First-principles data

B2CoO4 [No. 15] by r2SCAN+rVV10 (remark: not the ground state; doubtful: the cell isn't fully relaxed) -> largest local magnetic moment (spin contribution) 2.662 μB
Br3In [No. 12], two-dimensional crystal, layer count 1 by PBEsol+D3(BJ) -> ionization potential 7.31 eV
Al5Co6Ga [No. 65], (010) slab, 18.0 Å thick by DFT-r2SCAN -> N(E) within ~0.2 eV of E_F 0.427 states/eV per atom
C2SiW [No. 160] by rev-vdW-DF2 -> N(E) within ~0.4 eV of E_F 0.414 states/eV per atom